crystal, symmetry, case, method, enthalpy of formation [eV per atom]
CoSbS, P213, no spin, DFT (PBE), -0.4